DFT results

Q: What does r2SCAN give for an In atom (with a share of the trapped electrons; neighbours O at 2.13, 2.16, 2.23, 2.31 and 2.45 Å; nearest metal Ga at 2.72 Å; 1.86 Å from the defect) at an O vacancy (charge 0; the missing O was bonded to 2 In and 1 Ga; nearest metals Ga at 1.7 Å, In at 1.9 Å, In at 2.4 Å, In at 3.0 Å and Ga at 3.1 Å) in amorphous indium gallium oxide with an atomic In:Ga ratio of 2:1 (remark: such values missed their lab check, which had only other elements; a learned potential made the glass)?
A: The C_Q(¹¹⁵In) is 318 MHz and the asymmetry parameter η of the electric field gradient tensor is 0.34.

Q: What does r2SCAN give for a boron-on-silicon substitution in Si2N2O (Cmc21) (M_tot = 1 μ_B at q = 0, M_tot = 0 μ_B at q = -1) (remark: from an extrapolated curve; such barriers missed their lab check, and real ones can be far lower)?
A: The classical barrier to hole trapping by the defect in charge state -1, from configuration-coordinate curves is 0.02 eV and the Marcus-theory energy barrier to hole capture, initial charge -1 is 0.00 eV.

Q: What does LAK ΔSCF on r2SCAN geometries give for an O atom (neighbours Ga at 1.92 Å (which has 4 O), Ga at 1.97 Å (5 O), Ga at 1.98 Å (4 O), In at 2.43 Å (6 O)) in amorphous In-Ga-Zn oxide (In:Ga:Zn = 2:3:1) (defect-free, quenched sample 6) (remark: not checked against measurements; a learned potential made the glass)?
A: The O 1s BE shift vs. mean O BE of the defect-free film is 0.55 eV.

Q: What does r2SCAN+rVV10//rev-vdW-DF2 give for Al(Me-amd)(CH3)2 adsorbed on Al-terminated Ni2Al3(10-11) (Me-amd: N,N'-dimethylacetamidinate) (remark: the same calculation in rev-vdW-DF2 missed its lab check on binding energies)?
A: The harmonic Gibbs free energy of adsorption at 10 Pa and 200 °C is -0.72 eV, the harmonic Gibbs free energy of adsorption at 10 Pa and 300 °C is -0.37 eV and the harmonic Gibbs free energy of adsorption at 10 Pa and 400 °C is -0.02 eV.

Q: What does RPBE give for a single adatom of Co on Ru(0001) with one quarter of its top-layer sites taken by Sb (remark: not checked against measurements; the added element's arrangement is assumed)?
A: The surface migration energy by the hopping mechanism, easiest direction is 0.620 eV and the energy barrier for the exchange mechanism with a surface atom is 0.682 eV.

Q: What does HSE06 on r2SCAN+rVV10 geometries give for an unsupported 2-cation-layer Hf0.5Zr0.5O2 (110) slab cleaved from the tetragonal P42/nmc phase (indexing cell 3.6 × 3.6 × 5.2 Å, Hf–Zr alternating-plane order, in-plane strain relaxed, as-cut areas, bare faces) (remark: not checked against measurements)?
A: The polymorph energy of the bulk from which the slab was cut, measured from the monoclinic (P21/c) bulk is 124.8 meV per cation.

Task: estimate the HSE06 result for S on O's site next to a vacancy of O in β-Ga2O3 (C2/m) (charge +1, spin 1/2, on the O site with 3 Ga at a mean 1.91 Å and the O site with 3 Ga at a mean 1.91 Å, about C1 symmetry, nucleus: O with 4 Ga at 1.92 to 2.08 Å, 4.23 Å from the atom with the most spin) (remark: this charge is never the stable one).
Answer: ¹⁷O principal hyperfine coupling constant (smallest in magnitude) -26.3 MHz, ¹⁷O HFC principal value Aii (second largest in magnitude) -26.8 MHz, largest-magnitude principal value of the ¹⁷O hyperfine tensor -36.2 MHz and core-polarization contribution to the ¹⁷O isotropic hyperfine coupling constant 1.89 MHz

Task: estimate the r2SCAN-D4/SMD//B3LYP-D4 result for the aqueous-phase reaction between H3PO4 and SiH(OH)(GeH3)2 giving P(O)(OH)2(OSiH(GeH3)2) and H2O (pure water as a continuum only, non-dissociated solutes at 1 mol/L) (remark: checked against only a few measurements).
Answer: change in Gibbs energy on reaction at 25 °C 7.5 kJ/mol

Q: What does HSE06 give for the complex formed by an aluminum-on-yttrium substitution and a hafnium-on-yttrium substitution in C-type Y2O3 (charge 0, spin 1/2, on the Y site with 6 O at a mean 2.28 Å and the Y site with 6 O at a mean 2.28 Å, about C1 symmetry, nucleus: Y with 6 O at 2.24 to 2.52 Å, with the most spin) (remark: hardly checked against measurements for such a metal; the orbital term is left out, and may be large; the isotropic part lacks core polarization)?
A: The smallest-magnitude principal component of A(⁸⁹Y) is -58.1 MHz, the intermediate-magnitude principal value of the ⁸⁹Y hyperfine tensor is -58.8 MHz and the largest-magnitude principal component of A(⁸⁹Y) is -64.8 MHz.

Task: estimate the HSE06 on r2SCAN geometries result for an O atom (bonded to 1 Ga and 3 Zn at 1.86 to 2.04 Å) in amorphous gallium zinc oxide with an atomic Ga:Zn ratio of 1:2 (quenched sample no. 4, free of defects) (remark: such values missed their lab check; a learned potential made the glass).
Answer: ¹⁷O quadrupole coupling C_Q (eQV_zz/h) 2.59 MHz

Task: estimate the rev-vdW-DF2//r2SCAN+rVV10 result for the etch step (*Ge)2(*GeH)GeF + HF(g) + NH3(g) → (*Ge)2GeF2 + *GeH2 + NH3(g) (HF breaking the Ge-Ge dimer bond, with NH3 as the proton's relay) on hydrogen-passivated Ge(100)-2×1 surface with one hydrogen atom on each dimer atom (cell area 1.28 nm²) (remark: not checked against measurements).
Answer: combined adsorption energy E_ads of both molecules in the pre-reaction complex (negative if favourable) -1.19 eV

Task: estimate the optB88-vdW on rev-vdW-DF2 geometries result for an ordered monolayer of the carboxylic acid C13H23F3O2 (R-COOH → RCOO* + ½ H2, R = 12,12,12-trifluorododecyl) on bare Cu(100) substrate (coverage 3.94 molecules nm⁻², 1 per surface cell) (remark: not checked against measurements; noisy by about 0.05 eV).
Answer: work function of the surface without the monolayer 4.84 eV

Q: What does r2SCAN + one-dimensional multiphonon theory with HSE06 coupling give for F on N's site next to Sc on Ga's site in wurtzite GaN (P63mc) (net spin 1 μB at charge +1 and 0 μB at charge 0) (remark: one charge is never the lowest (negative U); it has rearranged away from the named sites; such values missed their lab check badly, and real capture can be far faster)?
A: The hole-capture cross section of the 0 charge state at 300 K, direct multiphonon process is 7.3e-17 cm².

Q: What does r2SCAN+rVV10 give for the reaction Ge-Se + HF → Ge-F + H-Se of one molecule with one Ge-Se bond in amorphous GeSe2 (at one 2.4 Å bond picked for a low product, with the attacked Ge bonded to 4 Se, and the leaving Se to 2 Ge at an angle of 79° to the bond, before the molecule comes) (remark: a learned potential made the glass)?
A: The Bader effective charge of the Ge being attacked is 0.99 e and the atoms-in-molecules (AIM) net charge of the leaving selenium is -0.50 e.

Q: What does rev-vdW-DF2//r2SCAN+rVV10 give for the reaction HF(g) → HF(surface, split or whole) on SrO-terminated tetragonal SrTiO3 (001), originally clean, after adsorbing 5.0 HF per square nanometre (1.21 nm² supercell) (remark: not checked against measurements; a rebuilt layer, which a real surface needn't reach)?
A: The mean reaction energy between zero coverage and this coverage is -1.86 eV and the coverage-averaged reaction energy, 2.5 nm⁻² → this coverage is -1.64 eV.

Q: What does PBEsol ΔSCF on r2SCAN+rVV10 geometries give for a surface Zr atom (bonded to 6 O, and to Cl of the adsorbate; 1.5 Å below the adsorbate-free surface's top heavy atom) beside intact adsorbed AlMe2Cl on hydroxylated monoclinic ZrO2(-111), with 4.5 bridging OH per nm² (coverage 0.75 per nm²) (remark: its lab check passed, but had no case like this; partly dissociated, with a bond stretched by over 18%; a bond of the surface opens; less sure for a transition metal in a compound)?
A: The binding energy offset of the zirconium 3d5/2 photoemission peak from the substrate's own peak is 0.13 eV.

Q: What does r2SCAN+rVV10 give for the removal of one surface atom as NH3(g) on β-Si3N4(10-10) surface with NH2 and NH densities of 4.5 and 4.5 per nm², after 3.0 HCl per nm² were adsorbed (1.32 nm² supercell) (remark: not checked against measurements; an upper bound)?
A: The energy cost of removal at the easiest site found, with any ligands abstracted from the surface is 1.34 eV.

Task: estimate the r2SCAN+rVV10 result for a Hf atom (bonded to 4 I, and to Co and 3 Si of the surface) of intact adsorbed HfI4 on clean CoSi2(111) surface with Si–Co–Si trilayer termination (surface coverage 0.91 nm⁻²) (remark: at best metastable, as a reacted form is lower).
Answer: length of the shortest hafnium–iodine bond 2.70 Å, longest Hf-I bond distance 3.11 Å, adsorbate–surface Hf–Co bond length 2.54 Å, d_min(Hf_ads–Si_surf) 2.97 Å, longest Hf–Si(surf) bond length 3.10 Å and height relative to the topmost heavy atom of the surface before adsorption 2.1 Å

Task: estimate the LAK on r2SCAN geometries result for an O atom (bonded to 1 In, 1 Ga and 2 Zn; 3.08 Å from the defect) at an O vacancy (charge +2; the missing O was bonded to 2 In and 1 Zn; nearest metals Zn at 2.3 Å, In at 2.3 Å, In at 2.8 Å, In at 3.1 Å and In at 3.2 Å) in amorphous oxide with a metal composition of In:Ga:Zn = 2:1:3 (remark: such values missed their lab check; a learned potential made the glass).
Answer: ¹⁷O quadrupole coupling C_Q (eQV_zz/h) 2.38 MHz

Task: estimate the r2SCAN result for an interstitial silver atom in alpha-quartz GeO2 (P3121) (remark: the spin is unsure; a lower state may be missing).
Answer: number of unpaired electrons in the +2 charge state 1, number of unpaired electrons in the +1 charge state 0.0 and μ_Ag in the PAW sphere at defect charge state q = +2 0.49 μB

Q: What does r2SCAN give for interstitial H (charge -1) in amorphous oxide with a metal composition of In:Ga:Zn = 3:1:1 (remark: not checked against measurements; a learned potential made the glass; with the core hole its sign may differ; some sites aren't minima in HSE06; some sites include a lasting rearrangement of the glass; most sites probably have a lower form)?
A: The initial-state O 1s ΔBE scatter (1σ) among 32 sites, each averaged over O within 4 Å of the defect, relative to the same atoms without the defect is 0.07 eV.

Task: estimate the r2SCAN result for the complex formed by a lanthanum-on-aluminum substitution and a vacancy on the oxygen sublattice in α-Al2O3 (M_tot = 1 μ_B at q = +1, M_tot = 0 μ_B at q = 0) (remark: this method missed its lab check).
Answer: charge-state transition level (+/0) referenced to the VBM 4.01 eV and charge-state transition level (+/0) under the CBM 3.14 eV

Task: estimate the TASK on r2SCAN geometries result for ZnO (P63mc) with Lu on 1.39% of the Zn sites (5.9×10²⁰ cm⁻³) (periodic array of neutral dopants, at the undoped r2SCAN lattice, no spin-orbit coupling) (remark: not checked against measurements).
Answer: rigid-band EF − E_CBM of the pure host at equal electron concentration 0.789 eV and rigid-band density of states at the Fermi level of the undoped host at the same electron concentration 1.4e+21 per eV per cm³

Q: What does RPBE on rescaled r2SCAN geometries give for Ar at a vacancy trap on the N sublattice of ZrN (Fm-3m) (remark: not checked against measurements; the small cell strains the interstitial, raising its energy)?
A: The log₁₀ cv for 50% Ar trapping at 100 °C (cv in vacancies per host atom) is -55.2, the log₁₀ cv for 50% Ar trapping at 400 °C (cv in vacancies per host atom) is -30.5 and the log₁₀ cv for 50% Ar trapping at 800 °C (cv in vacancies per host atom) is -19.0.

Q: What does HISS give for V_Ga near the HfO2/(0001)-oriented GaN interface (0.9 Å into the GaN from interface 1 (Ga-face (0001) GaN against HfO2), site bonded to 3 N + 1 O) (remark: one site in one model; shallow levels aren't counted; the defect moves or rebonds away from this site; includes a wider rearrangement of the stack)?
A: The thermodynamically stable charge state for EF at the GaN valence band maximum is 4 e and the thermodynamically stable charge state at EF = E_CBM in GaN is -3 e.

Task: estimate the PBEsol ΔSCF on HSE06 geometries result for an O atom (bonded to 3 Si at 1.77 to 1.79 Å; 4.8 Å from the defect's centre; 4.2 Å into the amorphous SiO2 from the interface) at an O vacancy (charge +2; 1.3 Å into the amorphous SiO2 from the interface) in a stack of SiO2 (amorphous) on Ga2O3(-201) (β phase) (remark: atoms' shifts narrowly missed their lab check; one small model of the interface; includes a wider rearrangement of the stack; atoms move off their sites).
Answer: ΔBE (O 1s, same atom, with defect minus without) 2.39 eV, initial-state term of ΔEB(O 1s) relative to the same atom in the defect-free model 2.66 eV and core-hole screening contribution to the O 1s shift with respect to the same atom in the absence of the defect -0.27 eV

Q: What does PBEsol on HSE06 geometries give for boron on the nitrogen site in zinc-blende BN (charge +1, spin 1/2, about Cs symmetry, nucleus: N with 4 B at 1.52 to 1.58 Å, 2.64 Å from the atom with the most spin, mean of 2 alike) (remark: the ground state is unsure)?
A: The ¹⁴N Fermi contact hyperfine constant is 2.58 MHz, the dipolar hyperfine coupling T of ¹⁴N (A∥ = A_iso + 2T) is 2.54 MHz and the net spin within the atom's Voronoi cell is 0.038 electrons.

Q: What does r2SCAN give for mode I cleavage on (110) in SrF2 (Fm-3m) (fluorite type, stepped separation surface, surface cell 4.09 × 11.58 Å) (remark: not checked against measurements)?
A: The relaxed W_sep (two-surface total, lowest-energy r2SCAN geometry found) is 1.182 J/m2.

Q: What does r2SCAN on HSE06 geometries give for the complex formed by a magnesium-on-aluminum substitution and a zirconium-on-aluminum substitution in AlN (charge -1, spin 1/2, about Cs symmetry, nucleus: Al with 4 N at 1.87 to 1.88 Å, 2.96 Å from the atom with the most spin, mean of 2 alike) (remark: the isotropic part lacks core polarization)?
A: The isotropic ²⁷Al HFCC is 16.4 MHz and the b(²⁷Al) = (A∥ − A_iso)/2 is 0.55 MHz.

Task: estimate the r2SCAN+rVV10 on rev-vdW-DF2 geometries result for an ordered monolayer of the carboxylic acid C7H6O2 (R-COOH → RCOO* + ½ H2, R = phenyl) on bare (110) surface of RuAl (coverage 3.19 molecules nm⁻², 2 per surface cell) (remark: not checked against measurements; r2SCAN+rVV10's magnetism here may be an artefact).
Answer: work function of the surface without the monolayer 4.82 eV

Task: estimate the BEEF-vdW on rev-vdW-DF2 geometries result for an ordered monolayer of the carboxylic acid C13H23F3O2 (R-COOH → RCOO* + ½ H2, R = 12,12,12-trifluorododecyl) on bare Rh(111) substrate (coverage 4.6 molecules nm⁻², 2 per surface cell) (remark: not checked against measurements).
Answer: per-molecule reaction energy ΔEr (from the uncoated surface and gaseous reactant, ΔEr < 0 favorable) -1.40 eV and work function of the surface without the monolayer 5.36 eV

Q: What does rev-vdW-DF2 give for adsorbed cyclo[CH(SiI3)CHCHCHCH] → adsorbed cyclopentadienyl + adsorbed SiI3 on NiSi(010), Ni/Si-terminated, axes b < a < c (remark: not checked against measurements; an adsorbate has partly split)?
A: The reaction energy with each species adsorbed separately is -1.15 eV.